First-principles data

## NaMgAs [No. 129]
ensemble Monte Carlo (on r2SCAN's valleys corrected by HSE06) results
fall of the electrons' velocity between the field of its maximum and twice that field at 600 K: 20 %
maximum drift velocity of electrons at 600 K: 0.826 10⁷ cm/s
field at which electrons reach 90% of their maximum velocity at 600 K: 39 kV/cm
electron mobility along the field by Monte Carlo at 600 K: 210 cm²/(V s)
mean energy of electrons at 100 kV/cm and 600 K: 0.491 eV
mean velocity of electrons over their first 50 nm at 100 kV/cm and 600 K: 1.49 10⁷ cm/s